Simulation summary

AgAuSc in I4mm, tetragonal; WC; density of states N(E) averaged over approximately EF ± 0.2 eV: 0.379 states/eV per atom; avg. Fermi velocity vF: 5.386 10⁵ m/s
CN3Nb4 in P-3m1, trigonal; HSE; density of states N(E) averaged over approximately EF ± 0.2 eV: 0.202 states/eV per atom
Cu2Zr3 in I4/mmm, tetragonal; HSE12s; density of states N(E) averaged over approximately EF ± 0.2 eV: 0.700 states/eV per atom
AgIr3Sr2 in R-3m, rhombohedral; GGA-PBEsol; density of states N(E) averaged over approximately EF ± 0.2 eV: 1.018 states/eV per atom; Hill shear modulus: 45.15 GPa; E_Hill: 121.7 GPa; stiffness matrix element C11: 211.8 GPa; stiffness matrix element C12: 143.8 GPa; stiffness matrix element C13: 78.58 GPa
CGeSi2 in P-4m2, tetragonal, -0.5% uniaxial strain along [100]; GGA-PBEsol; density of states N(E) averaged over approximately EF ± 0.2 eV: 0.127 states/eV per atom; strain energy: 0.084 meV atom⁻¹; longitudinal stress in uniaxial tension (+) or compression (−): -0.434 GPa
Ti2NbIn in Fm-3m; r2SCAN+D3(BJ); density of states N(E) averaged over approximately EF ± 0.2 eV: 0.829 states/eV per atom; avg. Fermi velocity vF: 3.824 10⁵ m/s; Drude plasma energy ħω_p averaged over directions: 4.395 eV; mean ρ0 × λ over crystal directions: 10.23 10⁻¹⁶ Ω m²
CGe2Pb2Sn in I-4m2, tetragonal, +3.6% shear strain between [001] and [110]; OFR2; density of states N(E) averaged over approximately EF ± 0.2 eV: 0.261 states/eV per atom; strain energy: 4.455 meV atom⁻¹; shear stress σs: 1.211 GPa
VZn7 in Fm-3m; rSCAN; density of states N(E) averaged over approximately EF ± 0.2 eV: 0.310 states/eV per atom
As2Co2Ta in P-3m1, trigonal, on the lattice of TaCo2P2; r²SCAN; density of states N(E) averaged over approximately EF ± 0.2 eV: 0.479 states/eV per atom
Al5Rh4Ta in P4/mmm, tetragonal; r²SCAN; density of states N(E) averaged over approximately EF ± 0.2 eV: 0.282 states/eV per atom
Ag3CaMg2 in P4/mmm, tetragonal; HSE; density of states N(E) averaged over approximately EF ± 0.2 eV: 0.317 states/eV per atom
CrSeTe in P3m1; HSE; density of states N(E) averaged over approximately EF ± 0.2 eV: 0.335 states/eV per atom; spin polarisation in the vicinity of the Fermi level: 22.45 %; largest on-site spin moment: 3.087 μB
Zn7Al in P-6m2; GGA-PBEsol; density of states N(E) averaged over approximately EF ± 0.2 eV: 0.260 states/eV per atom
Ag2AuTi in I4/mmm, tetragonal; PBEsol+SOC; density of states N(E) averaged over approximately EF ± 0.2 eV: 0.833 states/eV per atom; largest on-site spin moment: 0.287 μB; maximum magnitude of the site-projected orbital moment: 0.027 μB
Au2Ba2In in Immm, orthorhombic; OFR2; density of states N(E) averaged over approximately EF ± 0.2 eV: 0.672 states/eV per atom
ScTiNi2 in P4/mmm; LDA; density of states N(E) averaged over approximately EF ± 0.2 eV: 0.982 states/eV per atom; avg. Fermi velocity vF: 3.183 10⁵ m/s
Ca2CuO4 in I4/mmm; TM; density of states N(E) averaged over approximately EF ± 0.2 eV: 0.357 states/eV per atom
Al2Ru3TaTi4 in P4mm, tetragonal; SCAN; density of states N(E) averaged over approximately EF ± 0.2 eV: 0.914 states/eV per atom
Bi4SbSc5 in Immm, orthorhombic; r2SCAN+rVV10; density of states N(E) averaged over approximately EF ± 0.2 eV: 0.158 states/eV per atom
hexagonal gallium monotelluride, +2.4% uniaxial strain along [1-100], other dimensions held; rVV10; density of states N(E) averaged over approximately EF ± 0.2 eV: 0.027 states/eV per atom; strain energy: 3.574 meV atom⁻¹; longitudinal stress in uniaxial tension (+) or compression (−): 1.471 GPa
AuB2Ti2 in Cmmm, orthorhombic; r²SCAN; density of states N(E) averaged over approximately EF ± 0.2 eV: 0.360 states/eV per atom; Drude plasma energy ħω_p averaged over directions: 4.160 eV; mean ρ0 × λ over crystal directions: 14.25 10⁻¹⁶ Ω m²
NbSe2Te2W in P3m1, trigonal; rVV10; density of states N(E) averaged over approximately EF ± 0.2 eV: 0.579 states/eV per atom; Hill shear modulus: 21.23 GPa; E_Hill: 54.65 GPa; stiffness matrix element C11: 123.0 GPa; stiffness matrix element C12: 33.75 GPa; stiffness matrix element C13: 13.82 GPa
Cu8Ga in I4/mmm; WC; density of states N(E) averaged over approximately EF ± 0.2 eV: 0.308 states/eV per atom
AuGa6La in P4/mmm, tetragonal, at 15 GPa; HSE12s; density of states N(E) averaged over approximately EF ± 0.2 eV: 0.172 states/eV per atom